When AlAu₂Ti in Fm3̄m is calculated with optB88-vdW, the average DOS within approximately ±0.2 eV of the Fermi level is 0.565 states/eV per atom and the mean magnitude of the group velocity on the Fermi surface is 4.171 10⁵ m/s. When 2H-SiC in P63mc (-1.5% biaxial strain in the (10-10) plane) is calculated with DFT-PBEsol, the min. optical phonon freq. at Γ (imag. as negative) is 250.2 1/cm, the lattice thermal conductivity at room temperature, averaged over x, y and z is 596.7 W/(m·K), the lattice thermal conductivity κ⊥ (normal to c) at room temperature is 617.0 W/(m·K), the c-axis lattice thermal conductivity at room temperature is 556.2 W/(m·K) and the average κL at room temperature (isotopically pure) is 682.8 W/(m·K). Experimentally, unstrained SiC (4H, P63mc) has a thermal conductivity of 490 W/(m K) (298 K, high purity) and a thermal conductivity of 345 W/(m K) (single crystal, along c, 300 K, semi-insulating). Experimentally, unstrained SiC (α, P63mc) has a thermal conductivity of 490 W/(m K) (in the basal plane). We ran DFT-PBEsol on hcp Ti (P = 3 GPa) and found that its phonon-limited in-plane resistivity ρab at room temperature is 50.23 μΩ·cm, its e-ph resistivity at room temperature (I ∥ c) is 47.42 μΩ·cm, its electron-phonon coupling strength λ is 0.646 and its mean free path of electrons at room temperature is 2.618 nm. Experiment gives Ti (hcp, P63/mmc) at ambient pressure an electron–phonon coupling constant of 0.38. Experiment gives Ti (hexagonal, P63/mmc) at ambient pressure a resistivity of 48 μΩ cm (single crystal, along c, 298 K). Experiment gives Ti (α, hexagonal close-packed, P63/mmc) at ambient pressure a resistivity of 45.35 μΩ cm (single crystal, in the basal plane, 298 K). When α-N₂SZr₂ (+1% biaxial strain parallel to (0001)) is calculated with DFT (LDA), the directionally averaged hole effective mass (harmonic mean) is 0.419 mₑ.